DFT results

## amorphous In-Ga oxide (In:Ga = 1:5), O atom (bonded to 1 In and 2 Ga at 1.83 to 2.19 Å), defect-free, quenched sample 6
r2SCAN results
remark: such values missed their lab check; a learned potential made the glass
¹⁷O QCC (C_Q): 5.87 MHz
quadrupolar asymmetry: 0.26

## amorphous Ga-Zn-O with Ga:Zn = 2:1, O atom (bonded to 3 Ga; 3.07 Å from the defect) at interstitial H (charge -1; as a hydroxyl; nearest metals Ga at 2.4 Å, Zn at 2.7 Å, Ga at 2.7 Å, Ga at 3.0 Å and Zn at 3.1 Å)
r2SCAN results
remark: such values missed their lab check; a learned potential made the glass; metals trap two of the electrons
¹⁷O QCC (C_Q): 4.14 MHz
quadrupolar asymmetry: 0.64

## amorphous Ga-Zn oxide (Ga:Zn = 1:1), O atom (bonded to 3 Ga; 3.37 Å from the defect) at interstitial H (charge +1; as a hydroxyl; nearest metals Zn at 2.5 Å, Ga at 2.5 Å, Ga at 2.5 Å, Ga at 2.6 Å and Zn at 2.8 Å)
HSE06 on r2SCAN geometries results
remark: such values missed their lab check; a learned potential made the glass; includes a lasting rearrangement of the glass
¹⁷O QCC (C_Q): 6.43 MHz

## amorphous Ga-Zn-O with Ga:Zn = 5:1, O atom (bonded to 3 Ga; 2.79 Å from the defect) at an O vacancy holding one H (charge +1; as H on metal; the missing O was bonded to 3 Ga; nearest metals Ga at 1.9 Å, Ga at 2.0 Å, Ga at 2.1 Å, Ga at 3.0 Å and Ga at 3.5 Å)
r2SCAN results
remark: such values missed their lab check; a learned potential made the glass
¹⁷O QCC (C_Q): 5.43 MHz
quadrupolar asymmetry: 0.34

## amorphous In-Ga-Zn oxide (In:Ga:Zn = 2:3:1), O atom (bonded to 3 Ga; 2.57 Å from the defect) at an O vacancy holding one H (charge -1; as H on metal; the missing O was bonded to 2 In and 2 Ga; nearest metals In at 1.6 Å, In at 2.1 Å, Ga at 2.2 Å, Ga at 2.3 Å and Zn at 3.4 Å)
LAK on r2SCAN geometries results
remark: such values missed their lab check; a learned potential made the glass; metals trap two of the electrons, and in HSE06 such forms are almost never as stable as charge +1
¹⁷O QCC (C_Q): 4.10 MHz

## amorphous In-Ga-O with In:Ga = 1:2, O atom (bonded to 2 In and 2 Ga; 3.52 Å from the defect) at an O vacancy holding two H (charge +2; as one H on metal and a hydroxyl; the missing O was bonded to 3 Ga; nearest metals Ga at 2.0 Å, Ga at 2.1 Å, Ga at 2.3 Å, Ga at 2.8 Å and Ga at 3.1 Å)
LAK on r2SCAN geometries results
remark: such values missed their lab check; a learned potential made the glass
¹⁷O QCC (C_Q): 4.24 MHz

## amorphous In-Zn-O with In:Zn = 2:1, O atom (bonded to 3 In and 1 Zn; 3.70 Å from the defect) at an O vacancy (charge +2; the missing O was bonded to 3 In and 1 Zn; nearest metals In at 2.0 Å, Zn at 2.4 Å, In at 2.5 Å, In at 2.6 Å and Zn at 3.2 Å)
r2SCAN results
remark: such values missed their lab check; a learned potential made the glass; the sign means little, as η is near 1
¹⁷O QCC (C_Q): -1.90 MHz
quadrupolar asymmetry: 0.96

## amorphous InGaZnO4 (cooled at 3 K/ps), O atom (bonded to 2 In and 1 Zn at 1.93 to 2.09 Å), defect-free, quenched sample 6
HSE06 on r2SCAN geometries results
remark: such values missed their lab check; a learned potential made the glass
¹⁷O QCC (C_Q): 4.19 MHz

## amorphous In-Ga-Zn oxide (In:Ga:Zn = 1:4:1), O atom (bonded to 1 In and 2 Ga at 1.85 to 2.27 Å), defect-free, quenched sample 3
r2SCAN results
remark: such values missed their lab check; a learned potential made the glass; the sign means little, as η is near 1
¹⁷O QCC (C_Q): -6.20 MHz
quadrupolar asymmetry: 0.91

## amorphous In-Ga-O with In:Ga = 2:1, O atom (bonded to 3 In and 1 Ga; 2.97 Å from the defect) at interstitial H (charge -1; as a hydroxyl; nearest metals Ga at 2.6 Å, In at 2.7 Å, In at 2.7 Å, In at 2.8 Å and Ga at 3.0 Å)
LAK on r2SCAN geometries results
remark: such values missed their lab check; a learned potential made the glass; it may ionize in a larger cell; metals trap two of the electrons, and in HSE06 such forms are almost never as stable as charge +1
¹⁷O QCC (C_Q): -2.80 MHz

## In-Ga-Zn oxide (amorphous, 2:1:3 metal atomic ratio), O atom (bonded to 1 Ga and 3 Zn; 3.04 Å from the defect) at an O vacancy (charge 0; the missing O was bonded to 1 In and 2 Zn; nearest metals Zn at 1.2 Å, In at 1.8 Å, Zn at 2.5 Å, Zn at 3.3 Å and Zn at 3.3 Å)
LAK on r2SCAN geometries results
remark: such values missed their lab check; a learned potential made the glass
¹⁷O QCC (C_Q): -2.61 MHz